DFT results

Aluminum at the hafnium position (Al_{Hf}) in alpha-hafnium tungstate was studied in r2SCAN with HSE06 band edges (remark: further charges may be stable), where its unpaired electrons (charge 0) equals 1 and its unpaired electrons (charge -1) equals 0.00.
Within HSE06 hybrid DFT, the (11-20) surface of 4H-AlN in P63mc (ending in AlN over AlN, from the bulk band edges) is found to have an ionization energy of 6.8 eV.
Within r2SCAN meta-GGA, the (010) surface of LiTiO(PO4) in Pnma (ending in half a plane of Li over O) is found to have an outer atoms move out from slab middle (Li) of -0.36 Å.
Within r2SCAN meta-GGA, a (11-21) slab of hexagonal ZrCoGa in P-62m, No. 189 (top layer CoGa, then ZrGa₂) is found to have a work function of 4.3 eV.